Computed values

Task: estimate the ωB97M-V/SMD//B3LYP-D4 with 12 explicit outer waters and a learned potential's vibrations result for the aqueous conversion of [Al(C3H5O3)(H2O)4]²⁺ (octahedral, singlet, ligand bound by 1 alcohol OH and 1 carboxyl O, protonated at coordinated alcohol O) to [Al(C3H5O3)(H2O)5]²⁺ (octahedral, singlet, ligand bound by 1 carboxyl O, protonated at alcohol O) (balanced by liquid water; ligand, in any protonation state: L-lactate) (remark: not checked against measurements; unsure by about 10 kJ/mol).
Answer: ΔG⦵ at 25 °C 35.0 kJ/mol

Q: What does r2SCAN+rVV10 give for a free-standing (100) film of 6 cation layers cut from monoclinic (P21/c) HfO2 (with 2 × (O replaced by NH) on each face per 27 Å² cell) (remark: not checked against measurements)?
A: The γ_surf (mean of both faces, relative to the crystal and free NH3 and H2O at 0 K) is 3.18 J m⁻², the E_rel w.r.t. bulk monoclinic P21/c, NH3(g) and H2O(g) at 0 K is 900.1 meV per cation and the energy of reaction of the bare film with NH3 to release H2O, per O replaced by NH (exothermic if negative) is 0.831 eV.

Task: estimate the rev-vdW-DF2 result for a coherent epitaxial Rh film on Au(100) (remark: the same calculation in r2SCAN+rVV10 missed its lab check on wetting).
Answer: formation energy per atom of monolayer 1 relative to the unstrained bulk metal (negative = wetting) 1.27 eV, film growth energy per atom for monolayer 2, referenced to the relaxed bulk metal -0.11 eV, film growth energy per atom for monolayer 3, referenced to the relaxed bulk metal 0.19 eV, surface energy change Δγ at 1 ML, with the film metal referenced to its bulk 2.39 J m⁻², average energy per atom to desorb the whole first monolayer as free atoms 4.84 eV and E_buried − E_overlayer per film atom, for the first monolayer under the top substrate layer -0.71 eV

Q: What does HSE give for Si DB with Si_2O backbonding near the interface of ZrO2/SiO2/Si(001) (0.6 Å into the silicon from its upper (001) interface with SiO2 (interface 1)) (remark: one site in one model; one charge is only metastable; this method failed its lab check)?
A: The (0/-1) charge transition level above the Si VBM is 1.35 eV, the (0/-1) charge transition level below the CBM of Si is -0.22 eV, the (0/-1) charge transition level above the VBM of amorphous SiO2 is 5.31 eV, the (0/-1) charge transition level below the CBM of amorphous SiO2 is 2.16 eV, the (0/-1) charge transition level above the VBM of amorphous ZrO2 is 4.44 eV and the (0/-1) charge transition level below the CBM of amorphous ZrO2 is 0.62 eV.

Q: What does GGA-PBEsol give for wz-AlN:In,Y with 8.33% In and 8.33% Y as percentages of all cation sites (zero external stress, random alloy modelled by one Al40In4Y4N48 SQS) (remark: the same calculation in r2SCAN+rVV10 missed its lab check)?
A: The basal-plane high-frequency permittivity ε∞,11, 3 ∥ c is 5.08 and the extraordinary component of the high-frequency dielectric tensor, E ∥ c is 5.28.

Task: estimate the r²SCAN result for a Ga atom (bonded to 5 O; to 4 O without the defect; 3.93 Å from the defect) at an O vacancy holding one H (charge -1; as H on metal; the missing O was bonded to 3 Ga; nearest metals Ga at 1.6 Å, Ga at 1.6 Å, Ga at 2.1 Å, Ga at 3.3 Å and Ga at 3.4 Å) in amorphous Ga2O3 (remark: not checked against measurements; a learned potential made the glass; metals trap two of the electrons, and in HSE06 such forms are almost never as stable as charge +1; without the cell's charged background, about 0.2 eV higher per unit of positive charge; with the core hole its sign may differ).
Answer: initial-state chemical shift of the Ga 1s binding energy from its mean in the defect-free film 0.04 eV and defect-induced initial-state shift in the Ga 1s binding energy of the same atom 0.04 eV

Q: What does r2SCAN+rVV10 give for WF6 adsorbate on the clean (110) surface of tungsten (molecular adsorption, coverage 0.88 nm⁻²) (remark: at best metastable, as a reacted form is lower in r2SCAN+rVV10)?
A: The Bader net charge on the adsorbed molecule or its fragments is -1.28 e and the Φ(with adsorbate) − Φ(without adsorbate) is 0.55 eV.

Q: What does r²SCAN give for InP:S (F-43m, N_S = 3.1×10²⁰ cm⁻³, 1.56% of P sites) (neutral dopants in a periodic supercell, lattice constants fixed at the undoped r2SCAN+rVV10 values, without SOC) (remark: the same calculation in HSE06 missed its lab check; the sampled k-points may miss some valleys)?
A: The absorption-edge blueshift for the pristine host with as many added electrons and a uniform compensating background is 0.887 eV, the electron optical mass in the jellium-doped pure host at equal carrier density is 0.258 mₑ and the intraband plasma frequency of the pure host at equal electron doping with a homogeneous neutralizing background is 1.28 eV.

Q: What does HSE06 on r2SCAN+rVV10 geometries give for P21/c monoclinic HfO2 with 6.25% Y and 3.12% Ce cation-site substitution and 1.56% compensating O-site vacancies (zero external stress, random alloy modelled by one Hf29Y2CeO63 SQS) (remark: not checked against measurements)?
A: The calculated band-gap energy (counting any defect levels) is 3.57 eV.

Q: What does r2SCAN with a full core hole give for an O atom (of a hydroxyl; neighbours In at 2.22 Å (which has 5 O), In at 2.30 Å (6 O), In at 2.45 Å (6 O); H at 0.986 Å; 0.99 Å from the defect) at interstitial H (charge +1; as a hydroxyl; nearest metals In at 2.6 Å, Ga at 2.6 Å, In at 2.6 Å, Ga at 2.6 Å and In at 2.9 Å) in amorphous oxide with a metal composition of In:Ga:Zn = 2:1:1 (spectrum broadened by 1 eV, photon energies calibrated using the experimental ZnO peak) (remark: not checked against measurements; a learned potential made the glass; includes a lasting rearrangement of the glass)?
A: The O K-edge absorption cross section at the 1st of 2 peaks is 0.92 Mb and the oxygen K-edge photoabsorption cross section at peak 2 of 2 is 1.22 Mb.

Task: estimate the ωB97M-V//ωB97X-D3(BJ) result for the gas-phase dissociative electron attachment e⁻ + InCl2(dmae) → InCl(dmae) + Cl⁻ (dmae: 2-dimethylaminoethoxo) (remark: not checked against measurements).
Answer: thermochemical threshold at 0 K 0.50 eV

Q: What does B3LYP-D4/C-PCM with 12 explicit outer waters give for [Co(C3H10N2)(H2O)4]²⁺(aq) (octahedral, quartet, ligand bound by 2 amine N; ligand, in any protonation state: 1,3-diaminopropane)?
A: The mean coordination bond length ⟨Co–N(amine)⟩ is 2.131 Å, the ⟨r(Co–OH2)⟩ is 2.179 Å, the nHB donated to outer-shell waters is 9 and the number of hydrogen bonds accepted from outer-sphere water molecules is 3.

Q: What does rev-vdW-DF2 give for the dissociation of adsorbed CH2NH2 into adsorbed CHNH2 and H on Mo(110)?
A: The carbon-hydrogen distance in the activated complex (bond being broken) is 1.62 Å, the magnitude of the TS imaginary frequency with the slab atoms held fixed is 944 1/cm, the Q_ads^TS (Bader, net) is -0.68 e and the ZPE(TS) − ZPE(reactant state) is -0.16 eV.

Task: estimate the r2SCAN+rVV10 result for a-Al2O3/a-In3GaZn2O8 interface with a nearby oxygen vacancy (1.4 Å into the amorphous Al2O3 from interface 2, total charge 0, reaction: the O vacancy + H2 → 2 H on its cations) (remark: one path at one site in one model; the reactants have a lower arrangement; not checked against measurements).
Answer: forward reaction barrier 0.67 eV and total-energy change from initial to final state -1.60 eV

Q: What does GGA-PBEsol give for vacancy-compensated ZB Al0.75Sc0.25N (4.17% of cation sites and 4.17% of N sites vacant) (zero external stress, random alloy modelled by one Al34Sc12N46 SQS)?
A: The unit-cell parameter a is 4.476 Å.

Task: estimate the transition-state theory on HSE06-D3(BJ)//r2SCAN+rVV10 result for the reaction O-H* + BuCCH → O-(BuCCH·H)* (BuCCH = 1-hexyne) on amorphous SiO2 with 4.1×10¹⁴ OH/cm² (cell footprint 1.45 nm², gas pressure set to 10 Pa) (remark: r2SCAN+rVV10 missed its lab check on sticking probabilities; one patch of a glass that a learned potential made; the slab has a lower form).
Answer: Ea(from adsorbed state, 250 °C) in the Arrhenius rate law 1.59 eV, lg(k/s⁻¹) for the reaction starting from the adsorbed state, 250 °C -3.8, log10 of the backward rate constant (s⁻¹) at 250 °C -9.8 and log10 of the reactive uptake coefficient at 250 °C -12.2

Q: What does r²SCAN give for cubic C in Fd-3m, cubic (uniaxial strain εzz, z ⊥ (111), εxx = εyy = εxy = 0) (remark: not checked against measurements)?
A: The σ_ideal (uniaxial strain, first true-stress peak) is 86.5 GPa, the engineering tensile strain at peak stress is 12.8 % and the ideal strength σ_max normalised to the longitudinal elastic modulus is 0.070.

Task: estimate the HSE result for Pb-site C (CPb) in tetragonal PbTiO3 in P4mm, tetragonal (atoms exchanged with reservoirs of the pure elements) (remark: not checked against measurements).
Answer: formation energy (EF = Eg/2) 2.13 eV, most stable charge state with the Fermi level at midgap 2 e and formation energy in the +2 charge state with the Fermi level at the valence band maximum -1.02 eV

Task: estimate the r²SCAN result for an O atom (bonded to 2 Ga and 1 Zn; 3.08 Å from the defect) at an O vacancy holding one H (charge +1; as H on metal; the missing O was bonded to 3 Ga; nearest metals Ga at 1.8 Å, Ga at 2.0 Å, Ga at 2.3 Å, Zn at 3.2 Å and Ga at 3.3 Å) in a-Ga-Zn-O (cation ratio Ga:Zn = 2:1) (remark: such values missed their lab check; a learned potential made the glass).
Answer: NQCC C_Q for ¹⁷O 4.68 MHz and electric field gradient asymmetry parameter 0.26

Task: estimate the r²SCAN result for Zr substituting for Mo at the (110) stacking fault in tetragonal MoSi2 in I4/mmm, tetragonal (fault vector 1/4[1-11]) (remark: not checked against measurements).
Answer: segregation energy at the site closest to the fault plane (negative = bound) -0.212 eV and minimum segregation energy among sites near the fault, negative if attractive -0.260 eV

Q: What does harmonic transition-state theory on rev-vdW-DF2 give for the reaction chain-C6* → 2 CCC* on Al/Ni-terminated NiAl(110) (chain-C6: a chain of bare carbon atoms) (remark: this method missed its lab check on barriers)?
A: The log10 kf(200 °C) in s⁻¹ is -3.0, the log10 kf(300 °C) in s⁻¹ is -0.4, the log10 kf(400 °C) in s⁻¹ is 1.4 and the log10(k_rev/s⁻¹) at 300 °C, per site at unit coverages is 6.6.

Q: What does r2SCAN+rVV10 give for CF2 adsorption on Ge(100)-2×1 with a single Cl on each atom of every dimer (coverage 0.78 per nm², reacted: its C on 2 Ge, inserted into a surface bond, and in the surface 1 Ge-Ge bond opened) (remark: not checked against measurements; other products may be lower)?
A: The adsorption energy of the reacted state relative to the gas-phase molecule (negative if exothermic) is -2.01 eV.

Task: estimate the LAK on r2SCAN geometries result for an O atom (bonded to 2 Ga and 1 Zn at 1.80 to 1.95 Å) in amorphous InGaZnO4 of low density (5.24 g/cm³) (defect-free, quenched sample 3) (remark: such values missed their lab check; a learned potential made the glass).
Answer: NQCC C_Q for ¹⁷O 4.69 MHz

Q: What does RPBE//rev-vdW-DF2 give for SiCl3N(CH3)2_ad → SiCl2N(CH3)2_ad + Cl_ad on RhSi(011) (MnP-type, Si-terminated, axes b < a < c)?
A: The energy of the activated complex relative to the reactant in the gas phase is 0.99 eV.